CS2 [Cmce], at 1 GPa
functional: HSE06+D3
distance from sulfur to the furthest atom in its first coordination sphere: 1.541 angstrom
relative change in volume ΔV/V0: -15.27 %

HfTiS3Se [Pm], +0.5% (100) biaxial strain
functional: HSE06+D3
distance from sulfur to the furthest atom in its first coordination sphere: 2.522 angstrom
perpendicular strain ε⊥ along the (100) normal: -0.184 %

NbS3-I [P-1]
functional: HSE06+D3
distance from sulfur to the furthest atom in its first coordination sphere: 2.647 angstrom

C6H9N3S2 [P21], +2.4% biaxial strain in the (001) plane
functional: r²SCAN+D3(BJ)
distance from sulfur to the furthest atom in its first coordination sphere: 1.678 angstrom
perpendicular strain ε⊥ along the (001) normal: -0.331 %

C8H6N2O2S4 [P-1], under 1 GPa pressure
functional: HSE06+D3
distance from sulfur to the furthest atom in its first coordination sphere: 1.739 angstrom
relative change in volume ΔV/V0: -7.123 %

C18H14O2S2 [P-1], under 4 GPa pressure
functional: r²SCAN+D3(BJ)
distance from sulfur to the furthest atom in its first coordination sphere: 1.726 angstrom
relative change in volume ΔV/V0: -15.98 %

Pb4SSe2Te [F222], +1.5% (110) biaxial strain
functional: r2SCAN
distance from sulfur to the furthest atom in its first coordination sphere: 3.129 angstrom
perpendicular strain ε⊥ along the (110) normal: -1.092 %

Sc4S3 [Cmmm], -3% biaxial strain in the (001) plane
functional: r2SCAN
distance from sulfur to the furthest atom in its first coordination sphere: 2.560 angstrom
perpendicular strain ε⊥ along the (001) normal: 2.336 %

Cu4Zr2Te5S [Cm], +4.5% (001) biaxial strain
functional: HSE06
distance from sulfur to the furthest atom in its first coordination sphere: 2.703 angstrom
perpendicular strain ε⊥ along the (001) normal: -3.080 %

Cu3AsS3Se [Cm], -1.5% (010) biaxial strain
functional: r2SCAN
distance from sulfur to the furthest atom in its first coordination sphere: 2.297 angstrom
perpendicular strain ε⊥ along the (010) normal: 1.312 %

Ba2CaNbS6 (barium calcium niobium sulfide) [C2/m], under 4 GPa pressure
functional: r2SCAN
distance from sulfur to the furthest atom in its first coordination sphere: 2.667 angstrom
relative change in volume ΔV/V0: -6.512 %

MgBeZn4S6 (magnesium beryllium zinc sulfide) [Cm], +1% [100] uniaxial strain
functional: HSE06
distance from sulfur to the furthest atom in its first coordination sphere: 2.445 angstrom
average transverse strain: -0.289 %

HfS3 (hafnium sulfide) [P21/m], +1.5% [100] uniaxial strain
functional: HSE06+D3
distance from sulfur to the furthest atom in its first coordination sphere: 2.724 angstrom
average transverse strain: -0.211 %

MgCd3S3Se [Pmmm], +0.75% (100) biaxial strain
functional: HSE06
distance from sulfur to the furthest atom in its first coordination sphere: 2.773 angstrom
perpendicular strain ε⊥ along the (100) normal: -0.574 %

Cu4PbSiS4Se2 [Cm], -1.2% (001) biaxial strain
functional: r2SCAN
distance from sulfur to the furthest atom in its first coordination sphere: 2.357 angstrom
perpendicular strain ε⊥ along the (001) normal: 1.014 %

Ga4Te2SeS [Pm], -1% [010] uniaxial strain
functional: HSE06+D3
distance from sulfur to the furthest atom in its first coordination sphere: 2.392 angstrom
average transverse strain: 0.208 %